Calculated properties

Zn6B2C3O3 (space group Pmm2), at 12 GPa by DFT (PBE) => near-Fermi-level density of states (DOS, window half-width ≈ 0.4 eV) 0.196 states/eV per atom
Bi1 H6 K1 Mg1 (space group P3m1, #156) by HSE06 hybrid DFT => calculated band gap 3.41 eV
Ir1 O4 Sn1 (space group Cmmm, #65) by MACE-MPA-0 (machine-learned potential) (remark: without LO-TO splitting) => top zone-centre optical mode 682 cm-1
Al2 Eu1 Ge1 Sn1 (space group Pnma, #62) by PBE+U => maximum local spin moment 6.750 μ_B
Ti3Ni3Al2 (space group Pm), -1% uniaxial strain along [001] by PET-OMat-S (machine-learned potential) => ΔE vs. the undeformed cell 0.644 meV/atom, uniaxial stress (+ tensile, − compressive) -1.586 GPa
CsSrCl3 (space group P1), on the lattice of CsSrBr3 by r2SCAN meta-GGA => calculated band gap 5.28 eV
β-GaAlO3 (space group C2/m), +3% uniaxial strain along [010] by PW91 => harmonic mean of the directional hole effective masses 5.358 m0
HfMoCN (space group P3m1), +3% biaxial strain in the (0001) plane by DFT (PBE) => calculated band gap 0.00 eV